At the GGA-PBEsol level, GaN4Sc2Y (I4/mmm) shows a lowest optical phonon at the zone centre (negative if imaginary) of -153.2 cm⁻¹. At the rVV10 level, I3PbTl (Pm-3m) (under 4 GPa pressure) shows a lowest optical phonon at the zone centre (negative if imaginary) of -46.51 cm⁻¹. According to PET-OMat-S (machine-learned potential), Na3SbTe4 (Pm-3m) has a lowest optical phonon at the zone centre (negative if imaginary) of -41.75 cm⁻¹. According to PET-OMat-S (machine-learned potential), HfTiS2Se2 (C2) (on the lattice of HfSnS2Se2) has a lowest optical phonon at the zone centre (negative if imaginary) of 40.16 cm⁻¹. According to GGA-PBE, Cd2SnCuO4 (P4mm) has a lowest optical phonon at the zone centre (negative if imaginary) of -54.32 cm⁻¹. At the r2SCAN meta-GGA level, a two-dimensional (2D) nanosheet of Cl2Co (uniaxial Δa/a0 = +1.5%, with a the shortest lattice vector) shows a lowest optical phonon at the zone centre (negative if imaginary) of 156.7 cm⁻¹. At the PBE+D3(BJ) level, MoSSe (P-6m2) (-0.5% [0001] uniaxial strain) shows a lowest optical phonon at the zone centre (negative if imaginary) of 35.20 cm⁻¹. At the PET-MAD-S 1.6 (machine-learned potential) level, BrFIn2 (P4/mmm) shows a lowest optical phonon at the zone centre (negative if imaginary) of -152.6 cm⁻¹. According to MACE-MPA-0 (machine-learned potential), ZrHf3O8 (P2/m) (on the lattice of ZrTi3O8) has a lowest optical phonon at the zone centre (negative if imaginary) of 77.25 cm⁻¹. According to GGA-PBEsol, hexagonal B2Hf (under 4 GPa pressure) has a lowest optical phonon at the zone centre (negative if imaginary) of 460.3 cm⁻¹. At the DFT-LDA level, ordered Hf0.5Zr0.5O2 (P-4m2) shows a lowest optical phonon at the zone centre (negative if imaginary) of 116.6 cm⁻¹. According to PET-OMat-S (machine-learned potential), Ni4PdPt3Si8 (Pm) has a lowest optical phonon at the zone centre (negative if imaginary) of 66.39 cm⁻¹. At the PET-OMat-S (machine-learned potential) level, Nb2O8VW (Pmmm) (remark: doubtful: it relaxed to a cell whose proportions differ from the given one's by over 8%) shows a lowest optical phonon at the zone centre (negative if imaginary) of -157.7 cm⁻¹. According to PET-MAD-S 1.6 (machine-learned potential), ordered Mg0.5Zn0.5Se (P3m1) (+1.6% equibiaxial strain in (0001), other strain components zero) has a lowest optical phonon at the zone centre (negative if imaginary) of 59.08 cm⁻¹. At the PET-MAD-S 1.6 (machine-learned potential) level, CdHgZnS3 (P3m1) (+1% biaxial strain in the (0001) plane) shows a lowest optical phonon at the zone centre (negative if imaginary) of 28.31 cm⁻¹. At the PET-OMAD-S (machine-learned potential) level, Mg6WSO12 (R-3) shows a lowest optical phonon at the zone centre (negative if imaginary) of 147.2 cm⁻¹.